DFT results

Electrons in Mg6HfS8 in Fm-3m was studied in HSE06 + SOC, where its thermoelectric power at 300 K and a carrier density of 1e+18 cm⁻³ equals -652 μV K⁻¹, its thermoelectric power at 300 K and a carrier density of 1e+19 cm⁻³ equals -454 μV K⁻¹, its thermoelectric power at 300 K and a carrier density of 1e+20 cm⁻³ equals -258 μV K⁻¹ and its thermoelectric power at 300 K and a carrier density of 1e+21 cm⁻³ equals -79 μV K⁻¹.
Ba2Sr3CaMg2Si4O16 in P3m1 was studied in DFT (r2SCAN) (remark: has imaginary modes; without LO-TO splitting), where its highest phonon wavenumber at q = 0 (without LO–TO splitting) equals 1082 1/cm.